First-principles data

crystal & symmetry & method & remark & result \\
\hline
Nb$_{2}$CrMn & #225 & PBEsol+SOC & - & average DOS within approximately ±0.2 eV of the Fermi level 0.808 states/eV per atom \\
Pt$_{2}$Zn$_{2}$Ge & #164 & PBEsol & - & average DOS within approximately ±0.2 eV of the Fermi level 0.354 states/eV per atom; Drude plasma energy ħω_p averaged over directions 6.197 eV; bare in-plane plasma frequency ω$_{p}$,ab 6.795 eV; unscreened plasma frequency along c 4.780 eV; product of resistivity and electron mean free path, averaged over directions 10.75 10⁻¹⁶ Ω m²; bulk resistivity × MFP, basal plane 9.403 10⁻¹⁶ Ω m² \\
LuCuSi & P63mc & PBEsol & - & average DOS within approximately ±0.2 eV of the Fermi level 0.196 states/eV per atom \\
RhZn$_{2}$Al$_{6}$ & #189 & r2SCAN+rVV10 & doubtful & average DOS within approximately ±0.2 eV of the Fermi level 0.323 states/eV per atom \\